compound  space group  system  functional  remark  result
gas-phase dissociative electron attachment e⁻ + TiCl4(PMe3) → TiCl3(PMe3)⁻ + Cl  -  -  ωB97M-V//ωB97X-D3(BJ)  not checked against measurements; far from the other functionals  thermochemical reaction threshold ΔE(0 K) 1.36 eV
SiCl4 adsorbed on Si(111), with one Cl on each top Si atom  -  coverage 0.87 per nm², intact  r²SCAN+rVV10  -  shortest nonbonded Cl···Cl distance between adsorbate and surface 3.67 Å; largest change in Si-Cl bond length on adsorption 0.001 Å
adsorbate-free Mo(110)  -  Co atom (bonded to 7 C, and to 3 Mo of the surface) of intact adsorbed CoCp(CO)2, surface coverage 0.89 nm⁻²  r²SCAN ΔSCF on r²SCAN+rVV10 geometries  not checked against measurements; less sure for a transition metal in a compound  core-level Co 2p3/2 binding-energy shift (relative to Co bonded to 7 C in gaseous CoCp(CO)2, after adding the adsorbate-free surface's work function) -2.66 eV; initial-state part of the Co 2p3/2 shift (relative to Co bonded to 7 C in gaseous CoCp(CO)2, after adding the adsorbate-free surface's work function) 0.64 eV; final-state (screening) part of the Co 2p3/2 shift (relative to Co bonded to 7 C in gaseous CoCp(CO)2, after adding the adsorbate-free surface's work function) -3.30 eV
two-atom system of uncharged C and Au in free space  -  zero of energy at infinitely separated atoms, lowest electronic state obtained  scalar-relativistic LDA  not checked against measurements  interaction potential at an internuclear distance of 0.2 Å 7465.4 eV; interaction potential at an internuclear distance of 0.25 Å 4603.3 eV; interaction potential at an internuclear distance of 0.3 Å 3013.1 eV; interaction potential at an internuclear distance of 0.35 Å 2032.4 eV; interaction potential at an internuclear distance of 0.4 Å 1412.4 eV; interaction potential at an internuclear distance of 0.45 Å 1011.6 eV
decomposition of adsorbed SiH3OC(CH3)(CHC(CH3)(O)) to adsorbed acetylacetonate and adsorbed SiH3 on the silicon-terminated (011) surface of IrSi (indexed with b < a < c)  -  acac: acetylacetonate  harmonic transition-state theory on rev-vdW-DF2  this method missed its lab check on barriers; the path may rise further; it probably has a faster way to split; only an estimate, as no saddle converged; further bonds break past the saddle  lg(k_rev/s⁻¹) at 300 °C, site-normalised, unit coverages -5.6; reactive sticking coefficient at 300 °C (log10) 0.0
solid Fe(C7H7O)2 (C7H7O has SMILES CC([O-])=C1C=CC=C1)  -  P21/c molecular crystal with 4 formula units in the primitive unit cell  PBE0-D4//rev-vdW-DF2  the same calculation in rev-vdW-DF2 missed its lab check on differences between like compounds; melting and decomposition are ignored; this method overstates metal-organics' vapor pressures, on average over tenfold  log10 vapour pressure (Pa) at 25 °C -2.0; log10 vapour pressure (Pa) at 125 °C 2.8; log10 vapour pressure (Pa) at 175 °C 4.3; log10 vapour pressure (Pa) at 225 °C 5.6; sublimation point at 1 Torr 381 K
the reaction SiHI* → SiI* + H* on Ru/Si-terminated CsCl-type RuSi(110)  -  -  rev-vdW-DF2  -  length of the breaking Si-H bond in the transition state 3.37 Å; abs(ν_imag) at the TS, rigid slab 461 cm^-1; Bader charge on the adsorbate in the transition state (net) 0.28 e; E_ZPE(TS) − E_ZPE(IS) -0.08 eV
a-InGaZnO4 cooled at a rate of 3 × 10¹² K/s  -  In atom (bonded to 5 O; 3.90 Å from the defect) at an O vacancy holding one H (charge +1; as H on metal; the missing O was bonded to 1 In, 1 Ga and 1 Zn; nearest metals In at 1.7 Å, Ga at 2.1 Å, Zn at 2.2 Å, Zn at 2.8 Å and Ga at 3.0 Å)  r²SCAN  such values missed their lab check, which had only other elements; a learned potential made the glass  indium-115 quadrupolar coupling C_Q 381 MHz; EFG asymmetry parameter η 0.60
reaction Sc(Me-amd)3(g) + 2 [AlCl3]2(g) + 4 H2(g) → Al3Sc(s) + Al(Me-amd)Cl2(g) + 2 CH3CHNCH3(g) + 2 HCN(g) + 10 HCl(g)  -  Me-amd: N,N'-dimethylacetamidinate  rev-vdW-DF2  this method missed its lab check, putting depositions too far uphill  electronic reaction energy ΔEr 16.94 eV; Gibbs reaction energy at 200 °C, all gases at 1 bar each 10.69 eV; Gibbs reaction energy at 300 °C, all gases at 1 bar each 9.50 eV; Gibbs reaction energy at 400 °C, all gases at 1 bar each 8.31 eV
gaseous MnCl2⁺  -  quintet, cation of: manganese dichloride  ωB97X-D3(BJ)  -  centre-to-ligand Mn–Cl distance 2.070 Å; angle Cl-Mn-Cl 107 °
hydroxylated monoclinic ZrO2(-111), with 4.5 bridging OH per nm²  -  C atom (bonded to 3 H and Si; one of 6 alike) of intact adsorbed SiMe3(NHSiMe3), coverage 0.75 per nm²  HSE06 ΔSCF on r²SCAN+rVV10 geometries  not checked against measurements; a bond of the surface opens  core-level C 1s binding-energy shift (relative to C bonded to 3 H and Si in gaseous SiMe3(NHSiMe3)) -0.39 eV
H_O (one H on an O site) in amorphous In-Sn-Zn oxide with In:Sn:Zn = 3:1:2  -  -  DD-PBE0  a learned potential made the glass; not checked against measurements; in r2SCAN it would probably ionise first at some sites  σ over sites of the lowest single-hop barrier for metal-bonded H to hydroxyl, charge +1 0.57 eV; standard deviation over sites of the lowest single-hop migration barrier for H moving between metal atoms, charge state +1 0.75 eV
a Si vacancy near the interface of Si3N4 on Si(001)  -  3.8 Å into the Si from interface 1  r²SCAN  one site in one model; one charge is only metastable; includes a wider rearrangement of the stack; the same calculation in HSE06 missed its lab check  thermodynamic charge-state transition energy (+2/+1) from the top of the silicon valence band -0.04 eV
reaction TiF4* + SiCl3* → TiF3* + SiCl3F* on Si-terminated C49-TiSi2(021) (axes a < c < b)  -  -  harmonic transition-state theory on r²SCAN+rVV10//rev-vdW-DF2  the same calculation in rev-vdW-DF2 missed its lab check on barriers; the surface itself rearranges; the saddle is only one stage's, and another may be higher; DFT didn't follow the whole path  lg(k_rev/s⁻¹) at 300 °C, site-normalised, unit coverages 2.2
In-Ga-Zn oxide (amorphous, 4:2:3 metal atomic ratio)  -  In atom (bonded to 5 O; 3.09 Å from the defect) at an O vacancy holding one H (charge +1; as H on metal; the missing O was bonded to 3 In and 1 Zn; nearest metals In at 1.9 Å, Zn at 2.0 Å, In at 2.5 Å, In at 3.1 Å and Zn at 3.5 Å)  r²SCAN  not checked against measurements; a learned potential made the glass; without the cell's charged background, about 0.2 eV higher per unit of positive charge; with the core hole its sign may differ  In 1s binding energy shift in the initial-state approximation, relative to the In mean in the pristine film 0.44 eV; change in the atom's initial-state In 1s binding energy on introducing the defect 0.25 eV
clean copper (111) surface  -  diethyl disulfide adsorbed, 0.88 nm² supercell, gas pressure 10 Pa  transition-state theory on rev-vdW-DF2//r²SCAN+rVV10  this method missed its lab check on desorption; crowded by its periodic images  log10 of the equilibrium fractional coverage by the intact molecule at 250 °C, ignoring reactions -2.8
initially clean β-Si3N4(10-10) surface after adsorption of 1.5 HCl molecules per nm²  -  surface unit cell of 1.32 nm²  r²SCAN+rVV10  a rebuilt layer, which a real surface needn't reach; from a provisional projection  mean ICOHP of the intact N–Si back bonds before modification, for surface N bonded to 1 H of the added atoms -10.63 eV; avg. ICOHP (N–Si back bonds, intact), after modification, surface N bound to 1 added H -8.65 eV
antimony-doped Hf0.5Zr0.5O2 in the polar Pca2_1 phase, Sb on 12.5% of cation sites with compensating V_O on 3.12% of O sites  -  unstressed, one Hf14Zr14Sb4O62 special quasi-random structure, single-domain, long axis labelled 1, positive 3 along the polarization relative to the fluorite parent phase  PBEsol  not checked against measurements; uncertain, as one strain is very soft; functionals disagree widely  piezoelectric coefficient d33 -4.0 pm/V
gas-phase reaction Hf(CH3)2Cp2 + Si(OH)(NH2)3 → Hf(OSi(NH2)3)(CH3)Cp2 + CH4  -  second reactant: a molecular model of a silanol on nitride; surface modeled: silicon nitride  transition-state theory with Eckart tunneling on PW6B95-D3(BJ)//ωB97X-D3(BJ)  not checked against measurements  log₁₀ of the rate coefficient in cm³ molecule⁻¹ s⁻¹ at 100 °C in the high-pressure limit -18.2; log₁₀ of the rate coefficient in cm³ molecule⁻¹ s⁻¹ at 200 °C in the high-pressure limit -18.1; log₁₀ of the rate coefficient in cm³ molecule⁻¹ s⁻¹ at 300 °C in the high-pressure limit -18.0; log₁₀ of the rate coefficient in cm³ molecule⁻¹ s⁻¹ at 400 °C in the high-pressure limit -18.0
gas-phase negative ion formation via e⁻ + Re(O)H → ReO⁻ + H  -  -  PBE0-D3(BJ)//ωB97X-D3(BJ)  not checked against measurements; a ground state's spin is unsure  thermochemical reaction threshold ΔE(0 K) 1.68 eV
3C-SiC (F-43m) with Ga on 3.7% of the C sites (1.8×10²¹ cm⁻³)  -  periodic array of neutral dopants, at the undoped r2SCAN lattice, no spin-orbit coupling  HSE06 on r²SCAN geometries  not checked against measurements  total magnetic moment per dopant 1 μ_B; Ga magnetic moment 0.25 μ_B; magnetic moment on the neighbours of Ga 0.20 μ_B
a-SiO2 with an OH site density of 4.1 sites/nm²  -  reaction O-H* + Hf(MeCp)2Me2 → O-Hf(MeCp)2Me* + CH4 (Hf(MeCp)2Me2 = dimethylbis(methylcyclopentadienyl)hafnium) at a full inhibitor layer of acetic acid (bound by AcOH + OH* → C2H3O2* + H2O; 3.4 per nm²), less one molecule per cell,, 1.45 nm² supercell, gas pressure 10 Pa  transition-state theory on r²SCAN+rVV10  not checked against measurements; one patch of a glass that a learned potential made; the separated products may be too high; the slab has a lower form; with estimated vibrations  Arrhenius activation energy for product desorption into the gas phase at 250 °C 0.10 eV; log10 of the product desorption prefactor in s⁻¹ (250 °C) 13.0; 250 °C desorption rate constant of the gaseous product, as log10(k/s⁻¹) 12.0
hexagonal boron nitride  -  vacancy on the N sublattice paired with H in an interstitial position, at the measured lattice, charge -1, spin 1/2, about Cs symmetry, nucleus: H with 1 B at 1.17 Å, part of the defect, 2.28 Å from the atom with the most spin  PBEsol on HSE06 geometries  -  ¹H isotropic hyperfine coupling constant 6.37 MHz; electron–nuclear dipolar coupling A_dip of ¹H (A∥ = A_iso + 2A_dip) 3.27 MHz; integrated spin magnetization in the atom's Voronoi volume 0.037 electrons
Co  P63/mmc  close-packed steps (A and B in turn) on the (0001) surface, unreconstructed, one layer high, from the vicinal (01-14) surface with terraces 4.2 Å wide, mean of two alternating steps  RPBE on rescaled PBEsol geometries  such dipoles came out smaller than the few measured ones  step-edge dipole p_step per unit cell along the step (positive if the work function drops) 0.152 D